Simulation summary

* Co7Ti4Ge6 (Im-3m), point defect Mo_Ti, site fraction 1/8: PBEsol substitution energy 2.01 eV
* Hf2GeSb (P63/mmc), Bi substituting for Ge, 1 in 8: optPBE-vdW (remark: doubtful: it includes the strain energy of another functional's geometry) substitution energy 1.53 eV
* MgY2Zn3 (P-3m1), La substituting for Y (site 3 of 3), 1 in 12: HSE06 substitution energy 0.14 eV
* GaNiV4C2 (P-6m2), point defect Si_Ga, site fraction 1/4: PBEsol substitution energy -0.11 eV
* tau-Co23B6, point defect Ge_Co (next to 3 B), site fraction 1/23: PBEsol substitution energy 0.81 eV
* Hf2Ge (I4/mcm), point defect Sc_Hf, site fraction 1/16: PBEsol substitution energy 0.22 eV
* SrHOBr (C2/m), point defect F_O, site fraction 1/8: PBEsol substitution energy 2.55 eV
* MgC2 (P42/mnm), point defect Ag_Mg, site fraction 1/16: LDA (remark: doubtful: it includes the strain energy of another functional's geometry) substitution energy 3.65 eV
* wurtzite InAs (P63mc), point defect Al_In, site fraction 1/18: MACE-MPA-0 (machine-learned potential) substitution energy -0.32 eV
* γ-Nb4N3 (I4/mmm), point defect Ag_Nb (5-fold site), site fraction 1/20: GAM substitution energy 3.00 eV
* wurtzite ZnTe (P63mc), Sn substituting for Zn, 1 in 18: HSE06 substitution energy 1.94 eV
* B20 CoSi (P213), point defect Nb_Co, site fraction 1/16: WC (remark: doubtful: it includes the strain energy of another functional's geometry) substitution energy 2.79 eV
* Al6Ir5 (C2/m), point defect Sn_Al (12-fold site), site fraction 1/18: r2SCAN+SOC (remark: doubtful: it includes the strain energy of another functional's geometry) substitution energy 1.91 eV
* Zr4CN3 (P-1), B substituting for C, 1 in 4: PET-OMAD-S (machine-learned potential) substitution energy 0.93 eV
* Sc2LuLaO6 (Imm2), point defect Mg_Sc, site fraction 1/6: r²SCAN (remark: doubtful) substitution energy 4.91 eV
* D019 Ir3W (P63/mmc), point defect Mg_Ir, site fraction 1/18: HSE06 substitution energy 0.88 eV